Task: estimate the r2SCAN result for CaZn2Al3 (P6/mmm).
Answer: theoretical band gap 0.00 eV

Q: What does r2SCAN+rVV10 give for radium zinc chloride (RaZnCl₄) (I4₁/a, No. 88)?
A: The formation energy from the elements is -2.20 eV/atom.

Q: What does the Bethe-Salpeter equation (on r2SCAN's bands) give for Hg2MoO2F4 (C2)?
A: The lowest singlet exciton binding energy from the Bethe–Salpeter equation is 0.521 eV, the E(first non-dark singlet) − E(S_1) is 0.000 meV and the exciton singlet–triplet splitting is 503.3 meV.

Task: estimate the r2SCAN+U result for nickel uranium oxide (Ni₃UO₆) (R3, No. 146).
Answer: highest magnetic moment on any atom 1.69 Bohr magnetons, μ_0M_s 0.21 T and energy change from FM to the most stable non-FM ordering -9 meV per magnetic atom